Computed values

Within r2SCAN+rVV10, orthorhombic trirubidium arsenate (Pnma, orthorhombic) is found to have a magnetic moment of 0.00 μB per atom.
Within r2SCAN meta-GGA, cubic zinc molybdenum oxide (Fd-3m, cubic) is found to have a magnetic moment of 0.00 μB per atom.
Within r2SCAN meta-GGA, hexagonal Y(OH)3 (P63/m) is found to have a magnetic moment of 0.00 μB per atom.
Within r2SCAN meta-GGA, Hf2Ti4CN (Immm) is found to have a magnetic moment of 0.00 μB per atom.
Within r2SCAN+rVV10, monoclinic Cs2AgGaF6 (C2/m, monoclinic) is found to have a magnetic moment of 0.00 μB per atom.
SbCl3 (Pnma) was studied in r2SCAN+D3, where its magnetic moment equals 0.00 μB per atom.
Within r2SCAN meta-GGA, orthorhombic PaZr (Pnma, orthorhombic) is found to have a magnetic moment of 0.00 μB per atom.
monoclinic NaInSBr2 (C2/c, monoclinic) was studied in r2SCAN+rVV10, where its magnetic moment equals 0.00 μB per atom.